DFT results

At the PBEsol level, a H-for-As substitution (H_{As}) in InAs (indium arsenide) (charge +2, H relaxed off the site, like an interstitial beside a vacancy) shows a distance from H to In (the 2 nearest In among the neighbors of H and of its starting site) of 2.07 Å and a distance from H to In (the 3rd to 4th nearest In among the neighbors of H and of its starting site) of 3.90 Å.